{"formula": "BaAg₄Si₂", "sg": "Cmmm, no. 65", "xc": "r²SCAN", "spectral width of the indefinite-permittivity range [eV]": 0.00, "absorptive part ε2 of the interband dielectric function averaged from 800 to 2500 nm": 18}